Computed values

Q: What does HSE06 on r2SCAN+rVV10 geometries give for layered hexagonal (held flat) GaN with Be on 25% of the cation sites and Hf on 25% of the cation sites (stress-free, one quasi-random Ga24Be12Hf12N48 cell) (remark: not checked against measurements)?
A: The ΔE vs. wurtzite (B4) is 219.7 meV per formula unit.

Q: What does HSE06 on r2SCAN+rVV10 geometries give for (Li, Ta)-codoped AlN in the rocksalt structure (4.17% and 4.17% of cation sites, respectively) (fully relaxed Al44Li2Ta2N48 supercell, one special quasi-random structure) (remark: the same calculation in r2SCAN+rVV10 missed its lab check)?
A: The ΔE vs. wurtzite (B4) is 231.6 meV per formula unit.

Q: What does r2SCAN+rVV10 give for Be/Ti co-doped zinc-blende AlN (16.7% Be and 16.7% Ti, as fractions of cation sites) (fully relaxed Al32Be8Ti8N48 supercell, one special quasi-random structure) (remark: not checked against measurements)?
A: The ΔE vs. wurtzite (B4) is 43.4 meV per formula unit.

Q: What does DFT (LDA) give for zincblende ZnO with 8.33% La and 4.17% charge-compensating vacancies on the cation sublattice (fully relaxed Zn42La4O48 supercell, one special quasi-random structure) (remark: not checked against measurements)?
A: The ΔE vs. wurtzite (B4) is 3.4 meV per formula unit.

Task: estimate the DFT (LDA) result for Sr/Ge co-doped zinc-blende GaN (4.17% Sr and 4.17% Ge, as fractions of cation sites) (fully relaxed Ga44Sr2Ge2N48 supercell, one special quasi-random structure) (remark: not checked against measurements).
Answer: ΔE vs. wurtzite (B4) 28.8 meV per formula unit

Task: estimate the DFT (LDA) result for Ca-doped layered hexagonal ZnS (33.3% of cation sites, layers held flat) (fully relaxed Zn32Ca16S48 supercell, one special quasi-random structure) (remark: not checked against measurements).
Answer: ΔE vs. wurtzite (B4) 150.2 meV per formula unit

Task: estimate the DFT-PBEsol result for planar-constrained hexagonal h-AlN with 12.5% of the cations replaced by Be and 12.5% by Sn (fully relaxed Al36Be6Sn6N48 supercell, one special quasi-random structure) (remark: not checked against measurements).
Answer: ΔE vs. wurtzite (B4) 247.1 meV per formula unit

Task: estimate the r2SCAN+rVV10 result for zinc blende Al0.67Sc0.33N with Si on 8.33% of the cation sites and C on 8.33% of the anion sites (stress-free, one quasi-random Al28Sc16Si4C4N44 cell) (remark: not checked against measurements).
Answer: ΔE vs. wurtzite (B4) 104.6 meV per formula unit